{"compound": "SrLa2Ta2N6", "space_group": "I4/mmm", "system": "at 300 K", "method": "r2SCAN meta-GGA", "a-axis lattice thermal conductivity of a single 100 nm grain [W m-1 K-1]": 5.3, "phonon thermal conductivity in the b direction inside one 100 nm grain [W m-1 K-1]": 5.3, "lattice thermal conductivity along the c axis within a single 100 nm grain [W m-1 K-1]": 1.8}